Computed values

[PBE0-D4//rev-vdW-DF2] sublimation Ga2(C6H14NO)2(Me)4(s) → Ga2(C6H14NO)2(Me)4(g) (C6H14NO has SMILES CNCC(C)(C)C[O-]), molecular solid in P21/c, primitive cell of 2 formula units, assumed to pack like the corresponding aluminum compound (remark: the same calculation in rev-vdW-DF2 missed its lab check on differences between like compounds): static sublimation energy (no vibrations) = 120.4 kJ/mol, sublimation enthalpy at 298 K (estimated as the static energy minus 2RT) = 115.4 kJ/mol, D4 dispersion part of the static sublimation energy = 126.5 kJ/mol
[rev-vdW-DF2] solid Cu(C5H2F7N2)2 (C5H2F7N2 has SMILES N=C(C(F)=C([NH-])C(F)(F)F)C(F)(F)F), P21/c phase, molecular solid, 4 formula units in each primitive cell (remark: this method missed its lab check on differences between like compounds; this functional's sublimation energies depend on the pseudopotentials): static sublimation energy (no vibrations) = 116.7 kJ/mol, sublimation enthalpy at 298 K (estimated as the static energy minus 2RT) = 111.8 kJ/mol, energy to separate the crystal into unrelaxed molecules = 126.7 kJ/mol, energy change of a free molecule on relaxing from its shape in the crystal = -9.9 kJ/mol